Computed values

[PBEsol] Ge2BiSbTe5 (space group Cm) (remark: without LO-TO splitting): top zone-centre optical mode = 159 cm⁻¹
[MS0] Sc3ZrSb2 (space group P-4m2): formation enthalpy = -0.80 eV per atom